DFT results

Calculations on a (001)-oriented film of Y$_{2}$O$_{3}$ (ca. 13 Å thick, outermost yttrium exchanged for gadolinium) with PBEsol yield a largest spin moment on one atom of 6.764 μB. Calculations on the (110) surface of GdPdBi in F-43m (4.7 Å film) with r²SCAN yield a largest spin moment on one atom of 7.051 μB. Calculations on Mo substituting for Si in Si2N2O in Cmc21 (1 in 24) with HSE06 (remark: doubtful: two programs disagree under PBEsol) yield a largest spin moment on one atom of 1.065 μB. With TM, we obtain for C15 PuAl$_{2}$ a largest spin moment on one atom of 5.089 μB. With HISS, we obtain for Ge-site Mo in Zr$_{3}$GeO$_{8}$ in #121 (substituted fraction x = 1/4) (remark: doubtful: differences from other cells or methods may come from unequal k-meshes, smearings or other settings) a largest spin moment on one atom of 1.218 μB. With r²SCAN, we obtain for a (11$\bar{2}$0)-oriented surface of RbCrSe$_{2}$ in #166 (t$_{film}$ = 5.7 Å) a largest spin moment on one atom of 3.257 μB. With r²SCAN, we obtain for Li₂RuSnO₆ (100) in Pnn2 (9.8 Å film) a largest spin moment on one atom of 1.735 μB. Calculations on Hf2TiVO8 in Pmmm with r²SCAN yield a largest spin moment on one atom of 0.896 μB. With HSE06, we obtain for Ba3FeRuZnO9 in P3m1 (remark: not the ground state) a largest spin moment on one atom of 3.045 μB. With PBEsol+U, we obtain for Cs$_{2}$InCrI$_{6}$ in #225 (remark: not the ground state) a largest spin moment on one atom of 3.386 μB. With OFR2, we obtain for AmCl$_{3}$ in #176 a largest spin moment on one atom of 6.015 μB. With r2SCAN+D3(BJ)-ATM, we obtain for W substituting for Sn in SrSnO3 in Imma (1 in 6) (remark: doubtful: differences from other cells or methods may come from unequal k-meshes, smearings or other settings) a largest spin moment on one atom of 1.031 μB.